DFT results

InScLi2O4 (I-4m2) was studied in SevenNet-0 (machine-learned potential), where its modulus of rigidity (Hill average) equals 53.10 GPa, its Young's modulus (Voigt–Reuss–Hill average) equals 134.5 GPa, its elastic constant C11 equals 212.6 GPa, its elastic constant C12 equals 115.6 GPa, its elastic constant C13 equals 69.17 GPa and its elastic constant C33 equals 80.45 GPa.

When bulk PbS (galena, Fm-3m) is measured, the band gap is 0.4 eV. The (110) surface of galena (PbS) (Fm-3m) (18.8 Å film) was studied in hybrid DFT (HSE06), where its theoretical energy gap equals 0.56 eV.

Within rev-vdW-DF2, a (010)-oriented surface of Mo2WC3 (Cm) (slab thickness = 8.7 Å) is found to have a vacuum work function of 4.47 eV.

AsTaO4 (Pc) was studied in DFT (PBEsol), where its orientationally averaged electronic relative permittivity ε_r,∞ equals 5.459 and its polarization-averaged long-wavelength refractive index equals 2.337.

Aluminum incorporated on the silicon sublattice (Al(Si)) (site 4 of 4) in GeSnSi4N8 (P1) (1-in-8 replacement) was studied in DFT (PBEsol), where its theoretical maximum bandgap in the neighbourhood of the Fermi energy equals 2.522 eV and its theoretical occupied-unoccupied gap equals 0.000 eV.

Within DFT (PBEsol), the (110) surface of zinc-blende SiGe (F-43m) (3.9 Å film, hydrogen-capped) is found to have an ionisation energy of 4.97 eV.

Within PBE0@PBE, a nanosheet of Sb2Se2Te (R3m) (3-layer) (remark: doubtful: the step to a band edge, which was taken from another method's bands, may not hold here) is found to have an EA of 5.13 eV.

A (110)-oriented surface of TlAgTiMg (F-43m) (slab thickness = 12.0 Å) was studied in DFT (PBE), where its density of states at the Fermi level equals 0.800 states/eV per atom.

Within hybrid DFT (HSE06), ZnCd2Te3 (P3m1) is found to have a theoretical E_g^dir of 1.637 eV.

A neutral sulfur-on-tin antisite (S(Sn)) in stannite SnHgCu2S4 (relative to the pure elements, supercell of 32 atoms) was studied in PBE+D3(BJ) (remark: doubtful: it includes the strain energy of another functional's geometry), where its E_form equals 2.67 eV.

The (110) surface of LiCdPtSn (F-43m) (4.6 Å film) was studied in DFT (PBEsol) (remark: doubtful), where its density of electronic states g(E) within roughly 0.2 eV on either side of the Fermi level equals 0.394 states/eV per atom.

Within DFT-LDA, the (11-20) surface of Mg2Cl3Br (P-6m2) (10.8 Å film) is found to have a theoretical energy gap of 2.54 eV.

Within DFT (PBE), Hg substituting for Al in In2GaAlO6 (R3) (1 in 4) is found to have a total magnetization of the cell of 1 μB and a maximum site-projected spin moment of 0.153 μB.

Within DFT (PBEsol), GeSi2N4 (P21/m) (remark: doubtful) is found to have a heat of formation of -0.82 eV/atom.

Manganese incorporated on the titanium sublattice (Mn(Ti)) in β-TiCl3 (P63/mcm) (1-in-6 replacement) was studied in DFT (PBE), where its density of electronic states g(E) within roughly 0.4 eV on either side of the Fermi level equals 0.297 states/eV per atom, its spin polarisation near the Fermi level equals 6.47 %, its total magnetization of the cell equals 4.987 μB and its maximum site-projected spin moment equals 4.623 μB.

In the lab, TiBaO3 (P4mm) shows an electron mass of 6.5 m_e (n-type). Within DFT (PBEsol), cubic TiBaO3 is found to have an electron effective mass of 0.55 m0.